Computed values

Calculations on a 2D form of SnGeRhVTe6 (in-plane strain: +2.4%, biaxial) with DFT (PBE) (remark: doubtful) yield an electron affinity of 4.8 eV.

With HSE06 hybrid DFT, we obtain for a 2D form of Bi3InSe3Te3 an electron affinity of 4.7 eV.